compound  case  functional  remark  quadrupole coupling C_Q of ¹⁷O [MHz]  field-gradient asymmetry η
InGaZnO$_4$ in a low-density amorphous state at 4.75 g/cm³  O atom (bonded to 1 In and 2 Zn; 3.23 Å from the defect) at interstitial H (charge -1; as H on metal; nearest metals In at 1.7 Å, In at 3.0 Å, Ga at 3.2 Å, In at 3.3 Å and Zn at 3.6 Å)  DFT (r2SCAN)  such values missed their lab check; a learned potential made the glass; usually not the lowest form at this charge  5.47  0.36